Computed values

We ran HSE06 on a neutral Zn-on-Co antisite in RhCoZnAl (space group F-43m) (32-atom cell, from the pure elements) (remark: doubtful: it includes the strain energy of another functional's geometry) and found that its formation energy E_f is -0.33 eV.

We ran r²SCAN on Mg5Pd4In4 (space group I4/m) and found that its cell volume per atom is 19.8 Å³/atom.

When a (1 1 0) slab of LiZrPtGa (space group F-43m) (t_film = 8.9 Å) is calculated with HSE12 (remark: doubtful: it includes the strain energy of another functional's geometry), the surface formation energy is 1.88 J m⁻².

We ran MS-PBEl on a neutral Ag-on-Sb antisite in RbNaAgSb (space group P2_1/m) (32-atom host supercell) (remark: doubtful) and found that its total magnetic moment per cell is 0.221 Bohr magnetons and its largest on-site spin moment is 0.007 Bohr magnetons.

We ran HSE06 on a neutral Ga-site vacancy (site 4 of 4) in ordered Sc0.125Ga0.5Al0.375N (space group Cm) (32-atom host supercell) and found that its avg. 1NN radial relaxation around the defect (+ outward, − inward) is 0.148 Å and its maximum atomic displacement in the host lattice is 0.162 Å.

We ran r²SCANh on a neutral O vacancy (next to 1 Mo) in La2GeMoO8 (space group I-4) (24-atom cell) and found that its calculated max. energy gap near EF is 2.072 eV and its calculated E_LUMO − E_HOMO is 1.390 eV.

When the (110) surface of TiNb (space group Pm-3m) (13.7 Å film) is calculated with HSE06, the DOS near EF (about ±0.2 eV) is 1.349 states/eV per atom.

We ran GGA-PBEsol on a (10-10) slab of Zr2In (space group P6_3/mmc) (t_film = 8.7 Å) and found that its surface formation energy is 1.86 J m⁻².